WC gives Ba₂Cu₆In intermetallic (P3̄m1) (on the lattice of Ba2Ag6In) a density of electronic states g(E) within roughly 0.2 eV on either side of the Fermi level of 0.549 states/eV per atom.
HISS predicts that C₁₆H₁₁ClO (P1) (+1.5% uniaxial strain along [010]) has a calculated lowest direct bandgap of 3.400 eV and a harmonic average of the effective mass of holes over crystal directions of 2.880 mₑ.
LDA predicts that Ge₂Cu₃ZnO₆ (P4mm) (on the lattice of Ge2Sn3ZnO6) has a density of electronic states g(E) within roughly 0.4 eV on either side of the Fermi level of 0.279 states/eV per atom and a spin polarisation of the electronic states near the Fermi level of -7.07 %.
vdW-DF3-opt1 predicts that Zr₃Rh₂Ga₄ intermetallic (P6̄) (at 16 GPa) has a calculated band gap Eg of 0.00 eV.
AK13 predicts that ZnGe₂O₅ (P1̄) has a harmonic average of the effective mass of holes over crystal directions of 3.007 mₑ.
PET-OMAD-S (machine-learned potential) predicts that B₇N₂P₃As₂ (R3m) has a volume of 10.5 Å^3/atom.
BLYP gives Cu₂CdGeSeS₃ (Cm) (Cm order with 67% unlike pairs) a calculated band gap Eg of 0.37 eV.
SCAN predicts that CsCrTe2 (R3m) (at 0.5 GPa) has a maximum site-projected spin moment of 3.053 μB.
r2SCAN gives Zn₃SnSe₂Te₂ (R3m) a formation enthalpy of -0.34 eV atom⁻¹.
HSE06+D3(BJ) gives antimony sesquioxide (P2₁/m) (at 2 GPa) a calculated lowest direct bandgap of 3.705 eV. In experiments on Sb2O3 (orthorhombic, Pccn) at ambient pressure, the optical gap is 3.3 eV.
r2SCAN+rVV10 predicts that tungstia (P6/mmm) has a calculated band gap Eg of 0.00 eV. In experiments on WO3 (phase not stated), the band gap is 2.7 eV (indirect, approximate).
PBEsol gives Pt₃Ni₃GeSi₂ (I4̄m2) (at 4 GPa) a volume of 13.9 Å^3/atom.
PBEsol predicts that Ir4SiGe (Pmn21) has a lowest zone-centre optic mode frequency (negative when imaginary) of 85.24 cm^-1.
PBEsol gives Ta₄W₃Ru intermetallic (Pmmm) a volume of 16.3 Å^3/atom.
WC gives AgCl₃ (silver chloride) (R3̄m) a calculated lowest direct bandgap of 0.482 eV.
AM05 predicts that Zr₃Mo₂C₂N₃ (R3m) (at 5 GPa) has a density of electronic states g(E) within roughly 0.2 eV on either side of the Fermi level of 0.441 states/eV per atom.